Calculated properties

Q: What does optPBE-vdW give for Ba4PoTe3 (Pm-3m)?
A: The B0 is 29 GPa.

Task: estimate the SevenNet-l3i5 (machine-learned potential) result for LaYCN2O2 (P3m1).
Answer: B0 110 GPa

Q: What does DFT (r2SCAN) give for VMo (Cmmm)?
A: The B0 is 234 GPa.

Task: estimate the DFT (PBEsol) result for ordered Cu3Se0.5S1.5 (R3).
Answer: B0 91 GPa

Task: estimate the DFT (r2SCAN) result for Ir2NiGa (P4/mmm).
Answer: B0 274 GPa

Q: What does PET-OMAD-S (machine-learned potential) give for Hf4Al2SiGe3 (Cm)?
A: The B0 is 123 GPa.

Task: estimate the HISS+SOC result for NaLiSn2Cl6 (R3).
Answer: B0 9 GPa

Q: What does MACE-MPA-0 (machine-learned potential) give for Na2YScSe4 (P2/m)?
A: The B0 is 39 GPa.

Q: What does DFT (PBEsol) give for cadmium aluminum oxide (P-42m)?
A: The B0 is 109 GPa.

Q: What does DFT (PBEsol) give for BeZnS2 (I-42d)?
A: The B0 is 88 GPa.

Task: estimate the MACE-MPA-0+D3(BJ) (machine-learned potential) result for La3YAg4Te8 (P1).
Answer: B0 40 GPa

Q: What does DFT (PBEsol) give for Y3NiAl5 (P-62m)?
A: The B0 is 87 GPa.

Q: What does DFT (PBEsol) give for IrPTe (P213)?
A: The B0 is 175 GPa.

Task: estimate the hybrid DFT (HSE06) result for MgPt6Ag (Fm-3m).
Answer: B0 212 GPa

Q: What does DFT (PBEsol) give for Mo4CoP (I422)?
A: The B0 is 288 GPa.

Task: estimate the DFT (PBEsol) result for ZnIn2Te4 (I-4).
Answer: B0 29 GPa

Q: What does MACE-MPA-0 (machine-learned potential) give for Nb5Mo3 (P4/mmm)?
A: The B0 is 217 GPa.

Q: What does DFT (PBEsol) give for Ag2ZnCl4 (I-42m)?
A: The B0 is 13 GPa.

Q: What does PET-MAD-S 1.6 (machine-learned potential) give for In3Al3P5N (P3m1)?
A: The B0 is 80 GPa.

Q: What does DFT (PBEsol) give for Pb4CdS5 (R-3m)?
A: The B0 is 64 GPa.

Q: What does HSE06+D3(BJ) give for Zr2SiPTe2 (P-4m2)?
A: The B0 is 72 GPa.

Q: What does PET-OMat-S (machine-learned potential) give for Nb5Pt (Cmmm)?
A: The B0 is 188 GPa.

Task: estimate the PET-OMat-S (machine-learned potential) result for Mg3Be2CdTe6 (Cm).
Answer: B0 39 GPa

Q: What does PET-OMat-S (machine-learned potential) give for Mn8B3C (P422)?
A: The B0 is 238 GPa.

Task: estimate the WC result for Ba2PdO4 (Cmmm).
Answer: B0 87 GPa

Q: What does DFT (PBEsol) give for Ba4Se3SI4 (C2)?
A: The B0 is 22 GPa.

Task: estimate the DFT (PBEsol) result for TaW3Rh2 (Cmmm).
Answer: B0 297 GPa

Task: estimate the rVV10 result for V2Te (P4/nmm).
Answer: B0 66 GPa

Task: estimate the SevenNet-0 (machine-learned potential) result for Na4PdPtSe4 (Cm).
Answer: B0 30 GPa

Q: What does PET-MAD-S 1.6 (machine-learned potential) give for SrMgSi3 (I-4m2)?
A: The B0 is 58 GPa.

Q: What does DFT (PBEsol) give for NaAgAl2S4 (I-4)?
A: The B0 is 57 GPa.

Q: What does PET-OMat-S (machine-learned potential) give for NaPt2Se3 (R-3m)?
A: The B0 is 28 GPa.